formula, space group, system, functional, remark, result, experimental value
Cd3Mg2S4Te, R3m, -, DFT (PBEsol), doubtful: the gap is so narrow that the bands may be inverted, harmonic mean of the directional hole effective masses 0.394 m₀, -
PtU, Cmcm, under biaxial strain of +2.4% in the (001) plane, PBEsol+SOC, doubtful: a label or description may not fit the structure that was computed, total magnetic moment per atom 0.34 Bohr magnetons per atom, "unstrained PtU (CrB type, Cmcm): saturation moment per atom = 0.1 μB (approximate, magnetization)"
PbHgTe2, P6_3mc, -, DFT (PBEsol), -, harmonic mean of the directional hole effective masses 0.436 m₀, -
AgNi4Se8, F-43m, uniaxial strain ε = +1.6% along [111], r²SCAN+rVV10, -, V/N 20.0 Å3/atom, -